Compound	Space group	System	Method	Result
tetragonal HfN₂Zr	P4/mmm	-2% uniaxial deformation along [100]	LAK	electronic DOS in a window of about ±0.2 eV centered on the Fermi energy 0.304 states/eV per atom; mean magnitude of the group velocity on the Fermi surface 10.21 10⁵ m/s; strain energy 5.513 meV/atom; σ_uniaxial (tensile > 0) -7.209 GPa
NbW3Se5Te3	Cm	-	rev-vdW-DF2	V/N 23.4 A^3/atom